intermetallic TaNi6Sn [P4/mmm] (under biaxial strain of -2% in the (110) plane) was studied in r²SCAN, where its density of states within about 0.2 eV of the Fermi level equals 0.534 states/eV per atom, its energy relative to the unstrained cell equals 12.15 meV/atom and its mean in-plane stress, positive in tension equals -8.060 GPa. Within HSE, magnesium aluminum oxide (MgAl2O4) [Cmcm] (uniaxial [001] strain of -0.5%) is found to have a computed band gap of 7.17 eV.